HSE06 (relaxed in HSE06) + transition-state theory with r2SCAN prefactors run on H_i in a-In-Sn-O (In:Sn = 9:1) (remark: a learned potential made the glass; the activation energy is too high, to judge by measurements on In-Ga-Zn oxides) finished: σ(E_a) of the defect diffusivity across samples, q = +1, T = 100–400 °C = 0.18 eV